CH2CCC adsorbed on the Ru(0001) surface by optB88-vdW//rev-vdW-DF2 (remark: the same calculation in rev-vdW-DF2 missed its lab check) → formation energy relative to CH4(g) and H2(g) 4.62 eV